DFT results

Formula & Case & Method & Spin multiplicity of the ground state \\
\hline
gaseous HfH(NMe2)2⁺ & cation of: bis(dimethylamido)hydridohafnium & ωB97M-V//ωB97X-D3(BJ) & 1 \\